First-principles data

formula  space group  case  method  remark  result
first transition state in the aqueous cleavage of the Sn-O bond of SnF3-OSi(OH)3 (a cluster model of a silicate of Sn) by HF2⁻  -  3 further explicit waters, etchant at 1 mol/L, a path on which the metal first binds the new group; at this point: Sn-F forms  B3LYP-D4/C-PCM  -  Sn-O distance (bond to the leaving group) 1.988 Å; magnitude of the imaginary frequency 114 cm-1; Sn-F distance (forming bond) 2.506 Å; angle between the forming bond and the bond to the leaving group 85 degrees
a Ga dangling bond (backed by three As) near the interface of Al2O3 on In0.5Ga0.5As(110)  -  1.2 Å into the In0.5Ga0.5As from interface 1, the upper (110) face of In0.5Ga0.5As against Al2O3, total charge +1, reaction: Ga-H + H on an anion → bare Ga + H2  HSE06 hybrid DFT  one path at one site in one model; an end point may not be fully relaxed; the products have a lower arrangement; not checked against measurements  reverse barrier 0.21 eV; reaction energy (final less initial state) 1.07 eV
wurtzite ZnO  -  Os substituting for Zn, charge +3, spin 1/2, about Cs symmetry, nucleus: O with 3 Zn at 1.97 to 2.00 Å and 1 Os at 2.07 Å, 2.07 Å from the atom with the most spin  r2SCAN on HSE06 geometries  -  quadrupole coupling eQVzz/h of ¹⁷O -2.15 MHz; net spin on the atom (in its Voronoi cell) 0.018 electrons
non-crystalline In–Ga–Zn oxide with [In]:[Ga]:[Zn] = 3:2:1  -  In atom (with a share of the trapped electrons; neighbours O at 2.04, 2.08, 2.18 and 2.24 Å; H at 2.27 Å; nearest metal In at 2.97 Å; 2.27 Å from the defect) at an O vacancy holding one H (charge -1; as H on metal; the missing O was bonded to 1 In, 2 Ga and 1 Zn; nearest metals Ga at 1.8 Å, Ga at 2.2 Å, In at 2.5 Å, Ga at 3.0 Å and Zn at 3.2 Å)  r2SCAN ΔSCF  not checked against measurements; a learned potential made the glass; it may ionize in a larger cell; metals trap two of the electrons, and in HSE06 such forms are almost never as stable as charge +1; includes a lasting rearrangement of the glass; without the cell's charged background, about 0.2 eV higher per unit of positive charge  core-level In 3d binding-energy shift (relative to its element's mean in the defect-free film) -0.13 eV
a-InZnO (In:Zn = 5:1)  -  O atom (bonded to 4 In at 2.11 to 2.49 Å) (the lower in coupling of 2 such), defect-free, quenched sample 5  HSE06 on r2SCAN geometries  such values missed their lab check; a learned potential made the glass; the sign means little, as η is near 1  quadrupole coupling C_Q of ¹⁷O -2.80 MHz
strontium and tungsten co-doped ZrO2, monoclinic P21/c polymorph, 6.25% and 6.25% of cation sites respectively  -  stress-free, one quasi-random Zr28Sr2W2O64 cell  GGA-PBEsol  not checked against measurements  energy relative to the polar Pca21 phase -34.1 meV per formula unit
amorphous SiO2 with 4.1 F per nm²  -  etch step (*O)2SiF2 + CF3(g) → (*O)SiF2(CF3) + *O• (CF3• breaking the Si-O back bond, from the Si side; once the site has reacted with 1 HF), at a site where one Si atom starts bonded to F at 1.56, F at 1.57, O at 1.60, O at 1.60 Å, 1.45 nm² cell  transition-state theory on RPBE//r2SCAN+rVV10  r2SCAN+rVV10 missed its lab check on barriers; one patch of a glass that a learned potential made; one site of one small amorphous model; semilocal DFT tends to lower or remove radicals' barriers; the surface is metastable, as it has a lower form  log10 of the rate of crossing the barrier in s⁻¹ (from the gas at 1 Torr, per free site, 25 °C) -43.9; log10 of the rate of crossing the barrier in s⁻¹ (from the gas at 1 Torr, per free site, 250 °C) -24.3; log10 of the rate of crossing the barrier in s⁻¹ (from the gas at 1 Torr, per free site, 600 °C) -13.6
Cp ligand loss, Al(CH3CH(CH2)CH3)2(C5H5)(ads) → Al(CH3CH(CH2)CH3)2(ads) + C5H5(ads), on the Al-terminated NiAl(100) surface  -  -  r2SCAN+rVV10//rev-vdW-DF2  this method puts whole depositions too far uphill; a bond is so stretched that an adsorbate may be little more than its pieces; an adsorbate's ring lies on the surface, and has nearly left its metal  reaction energy (each species adsorbed separately) -0.77 eV
a-InGaO (In:Ga = 1:2)  -  Ga atom (bonded to 5 O at 1.88 to 2.03 Å), defect-free, quenched sample 5  r2SCAN meta-GGA  such values missed their lab check; a learned potential made the glass  quadrupole coupling C_Q of ⁷¹Ga -14.3 MHz; field-gradient asymmetry η 0.34
non-crystalline In–Ga–Zn oxide with [In]:[Ga]:[Zn] = 1:2:1  -  O atom (bonded to 1 In and 2 Ga; 2.68 Å from the defect) at interstitial H (charge -1; as H on metal; nearest metals Ga at 1.5 Å, Zn at 2.3 Å, Ga at 3.1 Å, Ga at 3.2 Å and Ga at 3.2 Å)  r2SCAN meta-GGA  not checked against measurements; a learned potential made the glass; usually not the lowest form at this charge; without the cell's charged background, about 0.2 eV higher per unit of positive charge; with the core hole its sign may differ  initial-state O 1s binding-energy shift (relative to its element's mean in the defect-free film) -0.07 eV; initial-state O 1s binding-energy shift (relative to the same atom without the defect) 0.29 eV
HfZrO4  Pc, monoclinic  Ga–Sc complex (Ga_Hf–Sc_Hf), polar orthorhombic phase, Hf and Zr in alternate (001) planes, charge -1, spin 1/2, about C1 symmetry, nucleus: O with 1 Hf at 2.03 Å, 1 Ga at 2.06 Å and 1 Zr at 2.15 Å, 2.52 Å from the atom with the most spin  DD-PBE0 on HSE06 geometries  this charge is never the stable one  isotropic ¹⁷O hyperfine coupling a -17.2 MHz; axial ¹⁷O hyperfine coupling b (A∥ = a + 2b) -17.1 MHz; quadrupole coupling eQVzz/h of ¹⁷O -2.06 MHz; net spin on the atom (in its Voronoi cell) 0.099 electrons
Sb_Zr substitutional defect in amorphous Ru50Zr50  -  mean over sites  RPBE on r2SCAN geometries  not checked against measurements; a learned potential made the glass; only 1 site gave a value; sites were chosen for an easy hop of the host's atom  binding energy to a neighbouring Zr vacancy (positive if they attract) 0.26 eV; barrier to hop into a neighbouring Zr vacancy 0.26 eV
TiO(C2H4NO2)2(OH)2²⁻ (aq)  -  distorted octahedral, singlet, ligand bound by 2 amine N and 1 carboxyl O; ligand, in any protonation state: glycinate  ωB97M-V/SMD//B3LYP-D4 with no outer waters  -  HOMO energy -9.424 eV; LUMO energy (may be a diffuse state) 0.823 eV; continuum solvation energy -828.9 kJ/mol; dipole moment (about the center of mass) 9.92 D
cubic BAs  F-43m  interstitial H, net spin 0 μB at charge +1 and 1 μB at charge 0  HISS  such barriers missed their lab check, and real ones can be far lower  Marcus capture barrier (electron capture at charge +1) 0.95 eV; classical capture barrier from the configuration-coordinate curves (hole capture at charge 0) 0.89 eV; Marcus capture barrier (hole capture at charge 0) 0.24 eV
adsorbed SiH2Cl2 on CoSi(100) (mixed Co/Si termination, 13.7 Si/nm² preadsorbed)  -  1.17 nm² cell  r2SCAN+rVV10//rev-vdW-DF2  the same calculation in rev-vdW-DF2 missed its lab check on clean surfaces; an adsorbed state may be short-lived; it may split as it lands; the slab's lower magnetic state isn't used; it binds differently on the clean surface  change in adsorption energy from the clean surface (positive if weaker) 1.46 eV
β-Ga2O3  -  Tc substituting for Ga, charge +3, spin 1/2, on the Ga site with 4 O at a mean 1.84 Å, about Cs symmetry, nucleus: Ga with 6 O at 1.90 to 2.23 Å, 3.55 Å from the atom with the most spin, mean of 2 alike  HSE06 hybrid DFT  the isotropic part lacks core polarization  isotropic ⁶⁹Ga hyperfine coupling a 20.8 MHz; axial ⁶⁹Ga hyperfine coupling b (A∥ = a + 2b) 2.15 MHz